First-principles data

1. Au2 Ca1 Mg2 (I4/mmm, #139), point defect Hf_Ca, 1-in-5 replacement: MACE-MPA-0 (machine-learned potential) substitution energy 1.9 eV